DFT results

At the r2SCAN level, AlLaSr₂O₅ [Fmmm, orthorhombic] shows a r2SCAN high-frequency relative permittivity of 3.76. According to r2SCAN, Mg₆SbPN₂ [I4/mmm, tetragonal] has a r2SCAN high-frequency relative permittivity of 8.92. At the r2SCAN level, ordered K₀.₅Li₀.₅I [Pna2₁, orthorhombic] shows a r2SCAN high-frequency relative permittivity of 2.90. At the r2SCAN level, AgLa₂SeBr₅ [Pm, monoclinic] shows a r2SCAN high-frequency relative permittivity of 5.11. At the r2SCAN level, HgI₂ [I-42d, tetragonal] shows a r2SCAN high-frequency relative permittivity of 5.35. According to r2SCAN, ordered NaBr₀.₄Cl₀.₆ [R-3m, rhombohedral] has a r2SCAN high-frequency relative permittivity of 2.55. At the r2SCAN level, ZnTl₂GeTe₄ [I-42m, tetragonal] shows a r2SCAN high-frequency relative permittivity of 12.61. According to r2SCAN, Sr3Cd3Sb4 [I-43d] has a r2SCAN high-frequency relative permittivity of 16.93. At the r2SCAN level, CeSiO₄ [I4₁/amd, tetragonal] shows a r2SCAN high-frequency relative permittivity of 5.15. At the r2SCAN level, TlSrCO₃F [P-6m2, hexagonal] shows a r2SCAN high-frequency relative permittivity of 2.97. According to r2SCAN, AlAsO₄ [I4₁md, tetragonal] has a r2SCAN high-frequency relative permittivity of 3.88. At the r2SCAN level, Sc₂YSe₃Cl₃ [P2/c, monoclinic] shows a r2SCAN high-frequency relative permittivity of 5.21.